Computed values

HSE06 hybrid DFT gives C4H10Cl2N10Zn in C2/c (under 12 GPa pressure) (remark: doubtful) a directionally averaged hole effective mass (harmonic mean) of 2.710 m0. DFT (PBEsol) gives Cr2CdGeO6 in R3 (fixed CdCr2SnO6 cell) a mean NN distance of 1.990 angstrom and a mean distance d_avg of the 6 nearest atoms from the Ge site of 1.959 angstrom. HSE06 hybrid DFT gives C4MnNS5 in C2/c (under 4 GPa pressure) a computed band gap Eg of 1.5 eV. HSE06 hybrid DFT predicts that MoWO6 in R3m has a computed band gap Eg of 3.3 eV. WC gives MnAg2BaTe4 in I222 a net magnetization of 0.4 μ_B/atom. r2SCAN meta-GGA gives Sc2Cu6Ge in C2/m a computed band gap Eg of 0.0 eV. r2SCAN meta-GGA predicts that Ga4B3P7 in Imm2 has a ρ of 3.875 g/cc, a mean NN distance of 2.103 angstrom, an a-axis lattice constant of 3.539 angstrom, a lattice constant b of 24.77 angstrom, a length of lattice vector c of 5.162 angstrom and a mean distance d_avg of the 4 nearest atoms from the Ga site of 2.318 angstrom. optB86b-vdW gives Al3Co3Si in R-3m a net magnetization of 0.1 μ_B/atom.